First-principles data

Formula  Case  Theory  Remark  ¹⁷O C_Q [MHz]
InGaZnO4 in the amorphous phase  O atom (bonded to 2 In and 1 Ga; to 3 In and 1 Ga without the defect; 2.91 Å from the defect) at interstitial H (charge -1; as a hydroxyl; nearest metals Zn at 2.4 Å, Ga at 2.6 Å, In at 2.6 Å, In at 2.9 Å and Zn at 3.2 Å)  HSE06 on r2SCAN geometries  such values missed their lab check; a learned potential made the glass; it may ionize in a larger cell; metals trap two of the electrons, and in HSE06 such forms are almost never as stable as charge +1; includes a lasting rearrangement of the glass  4.56